DFT results

compound & symmetry & system & functional & work function [eV] \\
\hline
Sc$_4$Se$_3$S$_2$(201) surface & C2/m & - & r2SCAN+rVV10 & 3.8 \\
C15 ZrV2 & Fd-3m & (211) surface & DFT-PBEsol & 3.8 \\
HfNi$_3$Y$_4$O$_{14}$(11$\bar{2}$0) surface & R$\bar{3}$m & no spin & r2SCAN+U & 4.0 \\
NiCr(101) surface & P4/mmm & - & DFT-r2SCAN & 4.7 \\
Mo$_2$U$_2$C$_3$(31$\bar{1}$) surface & C2/m & - & DFT-PBEsol & 3.5 \\
HgPtMg$_2$(311) surface & Fm$\bar{3}$m & - & DFT-r2SCAN & 4.1 \\
BaNa$_2$O(112) surface & P4/nmm & - & DFT-r2SCAN & 2.2 \\
Sc$_4$SiB$_4$S(0001) surface & P$\bar{6}$m2 & - & DFT-r2SCAN & 5.3 \\